| Formula | Symmetry | System | Theory | Result |
|---|---|---|---|---|
| SZO | C2/c | (001) face, 5.5 Å thin film | SevenNet-0 (machine-learned potential) | E_surf 0.7 J m-2 |
| AlCo₄Ti₃ | P4/mmm | Pb-on-Al substitution (PbAl), 1 of 4 replaced | r2SCAN | average DOS within approximately ±0.4 eV of the Fermi level 0.388 states/eV per atom; spin polarization near E_F 82.62 %; net μ_spin per cell 12.81 μ_B; largest local spin magnetic moment μ_spin 1.251 μ_B |